At the r2SCAN level, NdCuO2 (R-3m) shows a static ε_r of 12.
At the r2SCAN level, NaCrSe2 (R-3m) (at 300 K) shows a lattice thermal conductivity of 7.1 W m-1 K-1, a κ_L (isotopically pure) of 7.4 W m-1 K-1, a lattice thermal conductivity of a polycrystal with 100 nm grains of 5.7 W m-1 K-1, a thermal diffusivity of the lattice of 3.8 mm²/s, a constant-volume heat capacity of 1.89 MJ/(m³ K) and a mode-heat-capacity-weighted average anharmonic linewidth as a percentage of frequency of 1.2.